First-principles data

Task: estimate the r2SCAN+rVV10 result for monoclinic MgCu2SiSe3S (space group Cm).
Answer: net magnetization 0.00 μB per atom

Q: What does r2SCAN+rVV10 give for orthorhombic La4As3S (space group Cmmm)?
A: The net magnetization is 0.00 μB per atom.

Task: estimate the r2SCAN meta-GGA result for tetragonal CuPd2V (space group I4/mmm).
Answer: net magnetization 0.00 μB per atom

Q: What does HSE06 hybrid DFT give for Al2GeO5 (space group Pnnm)?
A: The net magnetization is 0.00 μB per atom.

Q: What does r2SCAN meta-GGA give for Tb3Tm (space group I4/mmm) (remark: 4f moments left out)?
A: The net magnetization is 0.00 μB per atom.

Q: What does r2SCAN meta-GGA give for rhombohedral SrGa2O7B2 (space group R-3c)?
A: The net magnetization is 0.00 μB per atom.

Task: estimate the r2SCAN meta-GGA result for tetragonal Hf3LiN4 (space group I4/mmm).
Answer: net magnetization 0.00 μB per atom

Task: estimate the r2SCAN+rVV10 result for cubic Bi3In4As (space group P-43m).
Answer: net magnetization 0.00 μB per atom

Task: estimate the r2SCAN meta-GGA result for orthorhombic IrCuO4 (space group Cmmm).
Answer: net magnetization 0.00 μB per atom

Task: estimate the r2SCAN meta-GGA result for orthorhombic ordered ZrGe0.5Si1.5 (space group Pmmn).
Answer: net magnetization 0.00 μB per atom

Task: estimate the r2SCAN meta-GGA result for orthorhombic Sn2Ga2Ca3 (space group Immm).
Answer: net magnetization 0.00 μB per atom

Q: What does HSE06 hybrid DFT give for trigonal barium niobium gallium silicate (space group P321)?
A: The net magnetization is 0.00 μB per atom.